Computed values

crystal	symmetry	system	functional	remark	result	experimental value
NbIrCoCu	F4̄3m, cubic	-	RPA@PBEsol	doubtful: it includes the strain energy of another functional's geometry	formation energy -0.16 eV per atom	-
C₂H₇N₃Se₂	P1̄, triclinic	-	rVV10	-	formation energy 0.01 eV per atom	-
YS₂	P2₁/c, monoclinic	-	r2SCAN	-	volume 20.2 Å³ per atom	-
Mg₂ZrMnN₄	P2/m, monoclinic	in the Mg₂ZrTiN₄ lattice	HSE06	-	largest spin moment on one atom 3.293 μB	-
CoPd₃Sn₄	P3̄m1, trigonal	-	r2SCAN	-	volume 19.2 Å³ per atom	-
SrAg2CuF8	I-4	-	r2SCAN	-	density 5.454 g/cm³; mean distance to the nearest neighbour 2.023 Å; lattice constant a 5.799 Å; lattice constant c 9.396 Å; mean distance from the Sr site to its 8 nearest neighbours 2.535 Å	-
BeO	P4₂/mnm, tetragonal	-	GW (G0W0@PBEsol)	-	computed smallest direct gap 9.988 eV	BeO (P63mc): band gap 10.6 eV
W3Si2	P4/mbm	on the lattice of Nb3Si2	PBEsol	-	bulk modulus 168 GPa	-
BaAs₂O₄	R3̄m, rhombohedral	-	TASK	-	mean electron effective mass 2.04 electron masses	-
CuGa₂SbS₂	I4̄m2, tetragonal	-	PET-MAD-S 1.6 (machine-learned potential)	-	shear modulus (Hill average) 32.31 GPa; Young's modulus (Hill average) 83.15 GPa; elastic constant C11 116.8 GPa; elastic constant C12 29.46 GPa; elastic constant C13 51.67 GPa; elastic constant C33 86.34 GPa	-
VW₄Ge₃	I4/mcm, tetragonal	under biaxial strain of +0.75% in the (001) plane	PBEsol	doubtful: the average over energy may be far from the value at the Fermi level itself, and can even change the other way	density of states within about 0.4 eV of the Fermi level 0.540 states/eV per atom	-
PdSn	P6/mmm	on the lattice of AgSn	SCAN+rVV10	doubtful	density of states within about 0.2 eV of the Fermi level 0.683 states/eV per atom	-
ZnAl₂GeO₆	R3, rhombohedral	-	PBEsol	-	volume 9.2 Å³ per atom	-
Cu₂ZnIn₂S₅	Cm, monoclinic	-	WC	doubtful: it includes the strain energy of another functional's geometry	formation energy -0.54 eV per atom	-
Mo₂PtCo₅	Amm2, orthorhombic	-	PBEsol	-	reflectance at 589 nm 67.18 %; refractive index at 193 nm 1.085	-
MnCo₄Pd	P3m1, trigonal	-	SCAN+rVV10	-	density of states within about 0.2 eV of the Fermi level 0.669 states/eV per atom; spin polarisation near the Fermi level -53.85 %; largest spin moment on one atom 3.383 μB	-
Ta₅Al₂C₃	R3̄m, rhombohedral	-	SevenNet-l3i5 (machine-learned potential)	-	shear modulus (Hill average) 77.24 GPa; Young's modulus (Hill average) 204.6 GPa; elastic constant C11 290.0 GPa; elastic constant C12 138.3 GPa; elastic constant C13 149.7 GPa; elastic constant C33 291.3 GPa	-
Mg₄CuGa	I422, tetragonal	under biaxial strain of +1.6% in the (110) plane	r2SCAN	-	lattice constant a 6.604 Å; lattice constant c 5.292 Å; density 3.318 g/cm³; mean distance to the nearest neighbour 2.747 Å; shortest distance from Cu to its first shell of neighbours 2.646 Å; longest distance from Cu to its first shell of neighbours 2.816 Å	-
HfCuSiAs	P4/nmm, tetragonal	+2.25% shear deformation between [001] and [100]	SCAN	-	density of states within about 0.2 eV of the Fermi level 0.163 states/eV per atom	-
CoInSn	F-43m	-	r2SCAN	-	elastic constant C44 43.47 GPa; Poisson's ratio (Hill average) 0.305; longitudinal speed of sound in a polycrystal 4.476 km/s; transverse speed of sound in a polycrystal 2.369 km/s; elastic Debye temperature 294.1 K	-
InGa₂BN₄	R3m, rhombohedral	-	r2SCAN	-	volume 11.0 Å³ per atom	-
TaTe₂	Fmm2, orthorhombic	-	r²SCAN+D3(BJ)-ATM	-	density of states within about 0.2 eV of the Fermi level 0.870 states/eV per atom; mean Fermi velocity 2.682 10⁵ m/s	-
Be₂Zn₅S₇	R3m, rhombohedral	-	r²SCAN-L	-	computed smallest direct gap 2.749 eV	-
BeCd5S2Te4	P3m1	-	HSE06	-	volume 29.8 Å³ per atom	-